Computed values

monoclinic PtPdTe4 in C2/m, (010) slab, 8.1 Å thin film / DFT (LDA) / WF: 5.01 eV
cubic TaNb3 in Fm-3m, (110) slab, 7.0 Å thin film / DFT (PBE) / WF: 4.65 eV
monoclinic Ni2PdSb4 in C2/m, (001) slab, 10.6 Å thin film / DFT (PBE) / WF: 4.50 eV
rhombohedral CoPt in R-3m, (11-20) slab, 5.3 Å thin film / DFT (r2SCAN) / WF: 4.85 eV